Simulation summary

a-InGaZnO4 (cooling rate 270 K/ps), O atom (neighbours Ga at 1.86 Å (which has 4 O), Zn at 1.92 Å (4 O), In at 2.22 Å (4 O); 2.57 Å from the defect) at an O vacancy holding one H (charge 0; as H on metal; the missing O was bonded to 2 In and 2 Zn; nearest metals Zn at 1.7 Å, Zn at 1.7 Å, In at 2.7 Å, Ga at 3.0 Å and In at 3.2 Å) / r²SCAN (remark: a learned potential made the glass; the structure isn't a minimum in HSE06; it may ionize in a larger cell; this form is never the stable one in HSE06) / s-orbital spin population in the atom's PAW sphere: 0.006 electrons / p component of the local spin magnetization in the PAW sphere: 0.066 electrons
methyl-terminated amorphous SiO2 with residual OH (2.8 Si-CH3 and 1.4 OH per nm²), a model of SiOCH, reaction [C2H3O2]* + Ru(PhEt)(Et-chd) → [C2H3O2]Ru(PhEt)* + Et-chd (Ru(PhEt)(Et-chd) = (1-ethyl-1,4-cyclohexadiene)(ethylbenzene)ruthenium) at a full inhibitor layer of acetic acid (bound by AcOH + OH* → C2H3O2* + H2O; 0.7 per nm²), supercell area 1.45 nm², p_gas = 10 Pa / transition-state theory on optB88-vdW//r2SCAN+rVV10 (remark: not checked against measurements; crowded by its periodic images; no saddle was found; one patch of a glass that a learned potential made; the products lie above the transition state; the slab may have a lower form; with estimated vibrations) / common logarithm of the net per-site reaction rate in s⁻¹ at 150 °C, competition from other reactions ignored: -29.8 / common logarithm of the net per-site reaction rate in s⁻¹ at 250 °C, competition from other reactions ignored: -24.1 / common logarithm of the net per-site reaction rate in s⁻¹ at 350 °C, competition from other reactions ignored: -20.2
an isolated pair of neutral V and Ag atoms, lowest electronic state found, relative to the separate atoms / scalar-relativistic LDA (remark: not checked against measurements) / interaction potential at an internuclear distance of 2 Å: -0.778 eV / interaction potential at an internuclear distance of 2.2 Å: -1.795 eV / interaction potential at an internuclear distance of 2.4 Å: -2.130 eV
4 ML WS2 with layer sequence (AbA)(BcB)(AbA)(BaB), bottom-up stacking notation, uppercase anions / r2SCAN+rVV10 (remark: not checked against measurements) / difference in mean electrostatic potential at the atomic sites (layer 2 minus layer 1, counted from the bottom): -46.2 mV / interlayer charge transfer (electrons moving from layer 1 up to layer 2): 1.63 ×10¹² cm⁻² / difference in mean electrostatic potential at the atomic sites (layer 3 minus layer 2, counted from the bottom): 54.1 mV / interlayer charge transfer (electrons moving from layer 2 up to layer 3): -1.70 ×10¹² cm⁻² / difference in mean electrostatic potential at the atomic sites (layer 4 minus layer 3, counted from the bottom): -7.1 mV / interlayer charge transfer (electrons moving from layer 3 up to layer 4): 0.10 ×10¹² cm⁻²